Simulation summary

According to DFT-r2SCAN, neutral antisite Ge on the Si sublattice (Ge_Si) in Hf4GeSi (I422, No. 97) (24-atom supercell) has an average outward displacement of the defect's nearest neighbors of 0.018 Å and a maximum displacement of a host atom from its unrelaxed position of 0.030 Å.
At the DFT-HSE06 level, a neutral Cu monovacancy (v_Cu) in VCuGa2 (P4/mmm, No. 123) (supercell size: 32 atoms, reference: pure elements) (remark: doubtful: it includes the strain energy of another functional's geometry) shows a formation enthalpy of 1.04 eV.